formula & symmetry & case & theory & remark & energy relative to the Imm2 ordering [meV atom⁻¹] \\
\hline
CdHgZnSe$_{3}$ (cadmium mercury zinc selenide) & C222 & - & r2SCAN meta-GGA & doubtful: it includes the strain energy of another functional's geometry & -0.307 \\
ordered In$_{0.4}$Ga$_{0.4}$Al$_{0.2}$P & C2 & C2 configuration & HSE06 hybrid DFT & doubtful: it includes the strain energy of another functional's geometry & -0.746 \\